Simulation summary

formula & symmetry & theory & remark & C$_{11}$ [GPa] & C$_{12}$ [GPa] & C$_{13}$ [GPa] & C$_{33}$ [GPa] & C$_{44}$ [GPa] \\
\hline
intermetallic Fe$_{2}$CoNi & P4/mmm & PBEsol & doubtful: the cell is unstable against strain in DFT & 212.3 & 233.2 & 186.7 & 252.4 & 118.1 \\